formula & case & theory & remark & outward kinetic energy left to the Cl once it has escaped (estimated after a recoil of 4.011 eV) [eV] & outward kinetic energy left to the Cl once it has escaped (estimated after a recoil of 5.399 eV) [eV] \\
\hline
initially bare Ge(100), with buckled dimers (p(2×2)), then modified (added HCl: 0.8 per nm²) & recoil ejection of Cl from the surface, kick along the outward normal to the Cl atom, which has 1 Cl-Ge bond to the surface and is outermost, 1.28 nm² cell at 0 K & r2SCAN molecular dynamics & not checked against measurements & 0.10 & 1.60 \\